First-principles data

## amorphous InGaZnO$_{4}$ (a-InGaZnO$_{4}$), Zn atom (bonded to 4 O; 2.58 Å from the defect) at interstitial H (charge +1; as a hydroxyl; nearest metals Ga at 2.3 Å, Ga at 2.4 Å, Zn at 2.6 Å, Zn at 2.6 Å and Ga at 2.9 Å)
r²SCAN results
remark: such values missed their lab check; a learned potential made the glass; the sign means little, as η is near 1
quadrupole coupling C_Q of ⁶⁷Zn: 18.9 MHz
field-gradient asymmetry η: 0.91